Calculated properties

| crystal | space group | system | functional | remark | result |
|---|---|---|---|---|---|
| gaseous CFBr3 | - | name: tribromofluoromethane | ωB97X-D3(BJ) | - | C-F distance 1.341 Å; C-Br distance (center to ligand) 1.921 Å; Br-C-Br angle 110 degrees; Br-C-F angle 109 degrees |
| aqueous conversion of [Al(C3H7NO2)(OH)(H2O)4]²⁺ (octahedral, singlet, ligand bound by 1 carboxyl O, protonated at amine N) to [Al(C3H6NO2)(H2O)4]²⁺ (octahedral, singlet, ligand bound by 1 amine N and 1 carboxyl O) | - | balanced by liquid water; ligand, in any protonation state: L-alaninate | ωB97M-V/SMD//B3LYP-D4 with 12 explicit outer waters and a learned potential's vibrations | not checked against measurements; unsure by about 10 kJ/mol | standard Gibbs energy change at 25 °C 6.0 kJ/mol |
| rock-salt MgO | - | H interstitial (H_{i}), charge 0, spin 1/2, about Td symmetry, nucleus: Mg with 1 H at 1.87 Å and 6 O at 2.08 to 2.19 Å, 1.87 Å from the atom with the most spin, mean of 4 alike | r2SCAN on HSE06 geometries | this charge is never the stable one; the isotropic part lacks core polarization | isotropic ²⁵Mg hyperfine coupling a 1.62 MHz; axial ²⁵Mg hyperfine coupling b (A∥ = a + 2b) -0.69 MHz |
| Al(CH3CH(CH2)CH3)3 adsorbed on Al-terminated θ-CuAl2(001) | - | - | detailed balance with unit sticking on r2SCAN+rVV10//rev-vdW-DF2 | the same calculation in rev-vdW-DF2 missed its lab check on binding energies; some starts fell apart, so it may be short-lived | log10 of the desorption rate constant in s⁻¹ (200 °C) 4.5; log10 of the desorption rate constant in s⁻¹ (300 °C) 6.9; log10 of the desorption rate constant in s⁻¹ (400 °C) 8.6 |
| single Cu atom on suspended graphene with a hexavacancy (one C6 ring missing) whose 6 rim atoms are each saturated with one H | - | - | r2SCAN+rVV10 | not checked against measurements; the top is a crossing of two electronic states | barrier to pass through the sheet from where it lands 0.95 eV |
| W_Al in γ-TiAl(110) (Al termination, depth 5.5 Å) | - | 4-atom cell indexing | BEEF-vdW on rescaled rev-vdW-DF2 geometries | the same calculation in rev-vdW-DF2 missed its lab check on pure metals | substitution energy (W taken from solid W, Al returned to solid Al) 0.96 eV |
| non-crystalline In–Ga–Zn oxide with [In]:[Ga]:[Zn] = 1:1:2 | - | Zn atom (bonded to 4 O at 1.93 to 1.97 Å), quenched sample no. 5, free of defects | r2SCAN meta-GGA | such values missed their lab check; a learned potential made the glass | quadrupole coupling C_Q of ⁶⁷Zn -9.9 MHz; field-gradient asymmetry η 0.52 |
| bare TiN(100) surface | - | surface Ti atom (bonded to H and 5 N; 0.1 Å below the adsorbate-free surface's top heavy atom; one of 4 alike) beside reacted trisilylamine (rearranged), surface concentration Γ = 0.86 nm⁻² | r2SCAN+rVV10 | other products may be lower | bond length Ti-H 1.95 Å; shortest bond length Ti-N 2.01 Å; longest bond length Ti-N 2.24 Å |
| 4H-SiC(0001) with 1 ML of H (one atop each surface Si) | - | reaction Si-H* + MoOCl4 → Si-MoOCl3* + HCl, cell footprint 0.98 nm² | r2SCAN+rVV10 | not checked against measurements; a structure isn't fully relaxed; on the hexagonally stacked one of this polytype's two terraces; the product isn't quite the equation's | reaction energy (from the separated reactants to the adsorbed products) 1.71 eV |
| cubic AlAs | - | substitutional P on the Al site (P_{Al}), defect charge of +2 | HSE06 hybrid DFT | - | on-site force constant of P (in any direction) 12.5 eV/Å² |
| SiO2(101) (α-cristobalite, single SiOH: 4.9 nm⁻²) | - | Cl atom (bonded to Zr; accepting an H bond from O; one of 4 alike) of intact adsorbed ZrCl4, surface concentration Γ = 0.61 nm⁻² | r2SCAN+rVV10 | - | bond length Cl-Zr 2.45 Å; hydrogen-bond length from H to its acceptor (accepted from O) 2.18 Å; height above the adsorbate-free surface's top heavy atom 1.2 Å |
| perovskite LaPdO3 | - | crystal structure from r2SCAN, cell edges c, a, b in order of increasing length | r2SCAN meta-GGA | - | ballistic conductance per area (across the (001) plane) 0.484 ×10¹⁵ S/m²; ballistic conductance per area (across the (100) plane) 0.515 ×10¹⁵ S/m²; ballistic conductance per area (across the (010) plane) 0.223 ×10¹⁵ S/m²; ballistic conductance per area (across the (110) plane) 0.427 ×10¹⁵ S/m²; ballistic conductance per area (across the (101) plane) 0.424 ×10¹⁵ S/m²; ballistic conductance per area (across the (011) plane) 0.408 ×10¹⁵ S/m² |
| gaseous ZrCl3I⁻ | - | doublet, anion of: trichloroiodozirconium | ωB97X-D3(BJ) | - | zero-point energy 0.100 eV; lowest harmonic wavenumber 42 cm-1; highest harmonic wavenumber 361 cm-1 |
| hydrogen interstitial (H_i) in a-In-Ga-Zn-O with In:Ga:Zn = 5:1:6 | - | Δμ = 0 relative to ½H2, EF = CBM, sample 6 with 162 atoms | r2SCAN meta-GGA | a learned potential made the glass; not checked against measurements | formation energy at the most stable site (charge +1) -1.13 eV; formation energy at the most stable site (charge -1, counting only the hydride at -1) 1.00 eV |
| InGaZnO4 (amorphous, low density, 5.53 g/cm³) | - | Zn atom (bonded to 4 O; 3.75 Å from the defect) at an O vacancy holding one H (charge -1; as H on metal; the missing O was bonded to 2 In and 1 Ga; nearest metals In at 1.9 Å, Ga at 1.9 Å, In at 2.1 Å, Zn at 3.9 Å and Zn at 3.9 Å) | LAK on r2SCAN geometries | such values missed their lab check; a learned potential made the glass; metals trap two of the electrons, and in HSE06 such forms are almost never as stable as charge +1 | quadrupole coupling C_Q of ⁶⁷Zn -26.6 MHz |
| (10-12) twinning boundary in the WC-type phase of TaN | - | - | r2SCAN meta-GGA | - | shortest N-N distance 2.68 Å; shortest N-Ta distance 2.04 Å; shortest Ta-Ta distance 2.87 Å |
| SnNbS2 | P63/mmc | r2SCAN structure | HSE06 hybrid DFT | - | ballistic conductance per area (across the (0001) plane) 0.0895 ×10¹⁵ S/m²; ballistic conductance per area (across the (10-10) plane) 0.354 ×10¹⁵ S/m²; ballistic conductance per area (across the (11-20) plane) 0.335 ×10¹⁵ S/m²; ballistic conductance per area (across the (10-11) plane) 0.353 ×10¹⁵ S/m² |
| tausonite (SrTiO3) | - | Mg interstitial (Mg_{i}) | HSE06 hybrid DFT | a lower state may be missing; a further charge may be stable; this method missed its lab check | highest stable charge 2 e; lowest stable charge 0.00 e |
| non-crystalline In–Ga–Zn oxide with [In]:[Ga]:[Zn] = 2:1:1 | - | O atom (bonded to 2 In and 1 Ga; 3.45 Å from the defect) at an O vacancy (charge 0; the missing O was bonded to 4 In; nearest metals In at 1.7 Å, In at 1.9 Å, In at 2.4 Å, In at 2.7 Å and In at 3.6 Å) | LAK on r2SCAN geometries | such values missed their lab check; a learned potential made the glass | quadrupole coupling C_Q of ¹⁷O 4.38 MHz |
| Al3Ti | I4/mmm | freestanding 0.46 nm thick membrane with (112) surface orientation, made, D022 structure, 2 atomic layers, 300 K, current along [1-10] | r2SCAN meta-GGA | not checked against measurements; magnetic here, unlike the bulk, perhaps spuriously; functionals differ widely on its moments | ballistic conductance per width 1.95 G₀/nm; ballistic conductance per cross-sectional area 0.330 ×10¹⁵ S/m²; ratio to the bulk's ballistic conductance per area 0.669; ratio to the bulk's conductivity (at the same constant relaxation time) 0.417; share of the ballistic conductance in the better-conducting spin channel 50 % |
| Ge4Se3S | P-1 | interstitial As, an ordered alloy, with the pure elements as reservoirs | HSE06 hybrid DFT | a lower state may be missing; not checked against measurements | formation energy with Fermi level in mid gap 1.40 eV; most stable charge with Fermi level in mid gap -1 e; formation energy with Fermi level at valence band top (charge +3) 1.20 eV; formation energy with Fermi level at valence band top (charge +1) 1.60 eV; formation energy with Fermi level at valence band top (charge -1) 2.13 eV |
| one H atom captured in an O vacancy in a-InGaZnO_x (In:Ga:Zn = 1:4:1) | - | -1 charge state, H–Ga bond length 1.53 Å, shortest H···O distance 2.72 Å | r2SCAN meta-GGA | a learned potential made the glass; this method's wavenumbers just missed their lab check | highest harmonic wavenumber of H 2041 cm-1; Bader charge of H -0.33 e |
| Br-substituted hydroxylated α-Al2O3(0001), initially 15.3 bridging OH per nm², with 0.7 per nm² of them replaced by Br | - | reaction OH(surface) + 1/2 Br2(g) → Br(surface) + 1/2 O2(g) + 1/2 H2(g), simulation cell with a 1.37 nm² cross-section parallel to the surface | r2SCAN+rVV10 | not checked against measurements | mean reaction energy (from zero up to this coverage) 2.30 eV |
| β-Si3N4(0001) with surface group densities of 6.0 nm⁻² for NH2 and 6.0 nm⁻² for NH | - | etch step (*N)2(*NH)SiF + H2O(g) → (*N)2SiF(OH)···*NH2 (H2O adding across the Si-N back bond (to *NH); biaxially strained by +4%), computational cell spanning 1.62 nm² in the surface plane | rev-vdW-DF2//r2SCAN+rVV10 | r2SCAN+rVV10 missed its lab check on barriers | activation barrier (from the adsorbed state) 1.43 eV; transition-state energy (relative to the separated reactants) 1.02 eV; reverse barrier 0.56 eV |